DFT results

Crystal; Case; Functional; Zero-point vibrational energy correction to the adsorption energy before reaction [eV]; ZPVE correction to ΔE_rxn (product relative to separated reactants) [eV]
Si(111):H with one H per top Si; "etch step F2(g) → F (on a further Si) + F (on the site's own Si), with the surface's Si-Si (the named bond) and Si-Si parted (the first reaction of F2 near the Si-Si back bond of (*Si)2SiF2; once the site has reacted with 1 HF), in-plane supercell area: 1.15 nm2"; r2SCAN+rVV10; 0; 0.07